Computed values

r2SCAN meta-GGA gives a self-trapped hole polaron in Mg3Si6P8 (P4332) an E_trap of 0.08 eV. r2SCAN meta-GGA predicts that the (001) surface plane of TaTi5C5 (C2/m) (terminated by a half layer of Ti over TiC) has a Δz of surface Ti (positive away from the slab center) of -0.19 angstrom. r2SCAN with HSE06 band edges gives interstitial H in delafossite CuRhO2 (R-3m) (in the growth that favours it most) a charge-state +1 formation energy (EF at the VB maximum) of 1.11 eV, a charge-state 0 formation energy (EF at the VB maximum) of 1.59 eV and a charge-state -1 formation energy (EF at the VB maximum) of 4.34 eV. r2SCAN+rVV10 with HSE06 band edges predicts that the point defect Cr_Cd in sphalerite-type CdTe (at the chemical potential limit most favorable to the defect) has a charge-state +2 formation energy (EF at the VB maximum) of 0.92 eV, a charge-state +1 formation energy (EF at the VB maximum) of 0.49 eV, a charge-state 0 formation energy (EF at the VB maximum) of 0.88 eV and a charge-state -1 formation energy (EF at the VB maximum) of 2.14 eV.